DFT results

## amorphous InGaZnO4 (a-InGaZnO4), Zn atom (bonded to 4 O; 3.71 Å from the defect) at an O vacancy holding two H (charge +2; as one H on metal and a hydroxyl; the missing O was bonded to 2 In, 1 Ga and 1 Zn; nearest metals Ga at 2.0 Å, In at 2.2 Å, Zn at 2.5 Å, In at 2.5 Å and Zn at 3.2 Å)
HSE06 on r²SCAN geometries results
remark: such values missed their lab check; a learned potential made the glass; the sign means little, as η is near 1
C_Q(⁶⁷Zn): -22.6 MHz

## amorphous gallium zinc oxide with an atomic Ga:Zn ratio of 1:1, Zn atom (bonded to 4 O at 1.92 to 2.46 Å), quenched structure 1, no defects
r²SCAN with semicore states results
remark: such values missed their lab check; a learned potential made the glass
C_Q(⁶⁷Zn): 37.3 MHz

## amorphous multicomponent oxide with In, Ga and Zn cations in a mole ratio of 10:1:1, Zn atom (bonded to 4 O; 3.05 Å from the defect) at an O vacancy holding one H (charge +1; as H on metal; the missing O was bonded to 3 In; nearest metals In at 2.1 Å, In at 2.3 Å, In at 2.4 Å, In at 2.9 Å and Zn at 3.2 Å)
r²SCAN results
remark: such values missed their lab check; a learned potential made the glass
C_Q(⁶⁷Zn): 18.2 MHz
electric-field-gradient (EFG) asymmetry η: 0.87

## amorphous multicomponent oxide with In, Ga and Zn cations in a mole ratio of 1:1:4, Zn atom (bonded to 4 O; 2.95 Å from the defect) at an O vacancy holding one H (charge -1; as H on metal; the missing O was bonded to 4 Zn; nearest metals Zn at 1.9 Å, Zn at 2.1 Å, Zn at 2.1 Å, Zn at 2.8 Å and Zn at 3.0 Å)
r²SCAN results
remark: such values missed their lab check; a learned potential made the glass; it may ionize in a larger cell; metals trap two of the electrons, and in HSE06 such forms are almost never as stable as charge +1
C_Q(⁶⁷Zn): -13.3 MHz
electric-field-gradient (EFG) asymmetry η: 0.59

## amorphous gallium zinc oxide with an atomic Ga:Zn ratio of 1:5, Zn atom (bonded to 4 O; 3.00 Å from the defect) at interstitial H (charge -1; as H on metal; nearest metals Zn at 1.6 Å, Zn at 2.7 Å, Zn at 2.8 Å, Zn at 3.0 Å and Zn at 3.2 Å)
HSE06 on r²SCAN geometries results
remark: such values missed their lab check; a learned potential made the glass; usually not the lowest form at this charge; includes a lasting rearrangement of the glass
C_Q(⁶⁷Zn): 32.7 MHz

## amorphous indium zinc oxide with an atomic In:Zn ratio of 1:3, Zn atom (bonded to 4 O at 1.90 to 2.05 Å) (the lower in coupling of 2 such), quenched structure 3, no defects
LAK on r²SCAN geometries results
remark: such values missed their lab check; a learned potential made the glass
C_Q(⁶⁷Zn): -26.7 MHz

## amorphous gallium zinc oxide with an atomic Ga:Zn ratio of 1:2, Zn atom (bonded to 4 O at 1.95 to 2.05 Å), quenched structure 1, no defects
r²SCAN results
remark: such values missed their lab check; a learned potential made the glass; the sign means little, as η is near 1
C_Q(⁶⁷Zn): -20.1 MHz
electric-field-gradient (EFG) asymmetry η: 0.97

## amorphous multicomponent oxide with In, Ga and Zn cations in a mole ratio of 1:1:2, Zn atom (bonded to 4 O; 2.94 Å from the defect) at interstitial H (charge +1; as a hydroxyl; nearest metals Zn at 2.5 Å, Zn at 2.6 Å, In at 2.8 Å, Zn at 2.8 Å and Zn at 2.9 Å)
LAK on r²SCAN geometries results
remark: such values missed their lab check; a learned potential made the glass
C_Q(⁶⁷Zn): -17.6 MHz

## amorphous indium zinc oxide with an atomic In:Zn ratio of 1:1, Zn atom (bonded to 4 O; 3.48 Å from the defect) at an O vacancy holding one H (charge -1; as H on metal; the missing O was bonded to 2 In and 1 Zn; nearest metals In at 1.9 Å, Zn at 2.1 Å, In at 2.2 Å, In at 3.2 Å and Zn at 3.6 Å)
r²SCAN results
remark: such values missed their lab check; a learned potential made the glass; the structure isn't a minimum in HSE06; it may ionize in a larger cell; metals trap two of the electrons, and in HSE06 such forms are almost never as stable as charge +1
C_Q(⁶⁷Zn): 11.8 MHz
electric-field-gradient (EFG) asymmetry η: 0.76